Calculated properties

PBEsol+DMFT gives Pd substituting for Ge in rutile GeO2 in P42/mnm (1 in 16) a largest long-lived d-shell local moment in the paramagnetic state of 0.033 μ_B and a max. d-shell μ_inst of 1.091 μ_B.
PBEsol+DMFT predicts that P substituting for O in CuO in P42/mmc (25% P) has a largest long-lived d-shell local moment in the paramagnetic state of 0.008 μ_B and a max. d-shell μ_inst of 0.476 μ_B.
PBEsol+DMFT gives a neutral Hf antisite on the vanadium site (Hf_V) in Hf2VS4Se2 in P-3m1 (calculated in a cell of 36 atoms) a largest long-lived d-shell local moment in the paramagnetic state of 0.967 μ_B and a max. d-shell μ_inst of 1.981 μ_B.
PBEsol+DMFT predicts that HfNb2WSi2 in Fmm2 has a largest long-lived d-shell local moment in the paramagnetic state of 0.094 μ_B, a max. d-shell μ_inst of 1.728 μ_B and a mass enhancement m*/m of 1.056.
PBEsol+DMFT predicts that Sc2RuIr in Fm-3m has a largest long-lived d-shell local moment in the paramagnetic state of 0.053 μ_B, a max. d-shell μ_inst of 1.420 μ_B and a mass enhancement m*/m of 1.042.
PBEsol+DMFT gives the (110) surface of Rh2NiAl in Fm-3m (4.2 Å film) a largest long-lived d-shell local moment in the paramagnetic state of 0.524 μ_B, a max. d-shell μ_inst of 1.183 μ_B and a mass enhancement m*/m of 1.838.
PBEsol+DMFT predicts that substitutional Nb on the In site (NbIn) in tetragonal AgInS2 (on 1 of 10 sublattice sites) has a largest long-lived d-shell local moment in the paramagnetic state of 1.665 μ_B and a max. d-shell μ_inst of 2.127 μ_B.
PBEsol+DMFT predicts that a neutral O vacancy (VO) in BaRuPtO6 in P312 (calculated in a cell of 27 atoms) has a largest long-lived d-shell local moment in the paramagnetic state of 2.049 μ_B and a max. d-shell μ_inst of 2.471 μ_B.
PBEsol+DMFT predicts that substitutional Re on the Co site (ReCo) in B2 CoGa in Pm-3m (on 1 of 16 sublattice sites) has a largest long-lived d-shell local moment in the paramagnetic state of 0.205 μ_B and a max. d-shell μ_inst of 1.374 μ_B.
PBEsol+DMFT gives a neutral Pt vacancy (VPt) in RhPtGe in F-43m (calculated in a cell of 24 atoms) a largest long-lived d-shell local moment in the paramagnetic state of 0.041 μ_B and a max. d-shell μ_inst of 1.189 μ_B.
PBEsol+DMFT gives MnFe4Pt4Ni in P4mm (remark: not the ground state) a largest long-lived d-shell local moment in the paramagnetic state of 3.720 μ_B and a max. d-shell μ_inst of 3.852 μ_B.
PBEsol+DMFT gives substitutional Sn on the vanadium site (Sn_V) in AgNi2VS4 in P-42m (on 1 of 4 sublattice sites) a largest long-lived d-shell local moment in the paramagnetic state of 0.684 μ_B and a max. d-shell μ_inst of 1.762 μ_B.
PBEsol+DMFT predicts that the (110) face of HfTa2Mn3 in P4/mmm (6.5 Å thin film) has a largest long-lived d-shell local moment in the paramagnetic state of 1.425 μ_B, a max. d-shell μ_inst of 2.389 μ_B and a mass enhancement m*/m of 2.181.
PBEsol+DMFT gives Ag2MoBr6 in R-3 a largest long-lived d-shell local moment in the paramagnetic state of 2.106 μ_B and a max. d-shell μ_inst of 2.570 μ_B.
PBEsol+DMFT predicts that the (100) surface of Ir5Rh4 in I4/mmm (4.0 Å film) has a largest long-lived d-shell local moment in the paramagnetic state of 0.238 μ_B, a max. d-shell μ_inst of 1.316 μ_B and a mass enhancement m*/m of 1.191.
PBEsol+DMFT gives a neutral C vacancy (VC) in Mn4AlSnC2 in P-6m2 (calculated in a cell of 32 atoms) (remark: not the ground state) a largest long-lived d-shell local moment in the paramagnetic state of 2.712 μ_B and a max. d-shell μ_inst of 3.097 μ_B.
PBEsol+DMFT gives the (001) face of VCr2Pt8 in Immm (5.8 Å thin film) a largest long-lived d-shell local moment in the paramagnetic state of 4.037 μ_B and a max. d-shell μ_inst of 4.175 μ_B.
PBEsol+DMFT predicts that the (110) face of Ta5Fe in P4/mmm (9.0 Å thin film) has a largest long-lived d-shell local moment in the paramagnetic state of 0.627 μ_B, a max. d-shell μ_inst of 1.896 μ_B and a mass enhancement m*/m of 1.245.
PBEsol+DMFT predicts that the (010) face of MnZnF4 in P2_1/c (7.2 Å thin film) (remark: not the ground state) has a largest long-lived d-shell local moment in the paramagnetic state of 4.921 μ_B and a max. d-shell μ_inst of 4.928 μ_B.
PBEsol+DMFT gives substitutional Mg on the Cr site (MgCr) in L12 CrPt3 in Pm-3m (on 1 of 8 sublattice sites) a largest long-lived d-shell local moment in the paramagnetic state of 3.629 μ_B and a max. d-shell μ_inst of 3.847 μ_B.
PBEsol+DMFT gives substitutional Ru on the Ga site (RuGa) in Heusler Co2MnGa (on 1 of 8 sublattice sites) a largest long-lived d-shell local moment in the paramagnetic state of 3.326 μ_B and a max. d-shell μ_inst of 3.530 μ_B.
PBEsol+DMFT gives W2Ir3Co3 in P-6m2 a largest long-lived d-shell local moment in the paramagnetic state of 0.313 μ_B and a max. d-shell μ_inst of 1.491 μ_B.
PBEsol+DMFT predicts that the (100) surface of Rh3Ni in I4/mmm (5.6 Å film) has a largest long-lived d-shell local moment in the paramagnetic state of 0.328 μ_B, a max. d-shell μ_inst of 1.311 μ_B and a mass enhancement m*/m of 1.531.
PBEsol+DMFT gives substitutional P on the Ru site (PRu) in TiSi2-type RuAl2 (on 1 of 8 sublattice sites) a largest long-lived d-shell local moment in the paramagnetic state of 0.000 μ_B and a max. d-shell μ_inst of 1.405 μ_B.